When TiCrB [C2/m] is calculated with DFT (r2SCAN), the real part of the dielectric constant at a wavelength of 633 nm is 6.7 and the imaginary relative permittivity (2nk) at 633 nm is 27.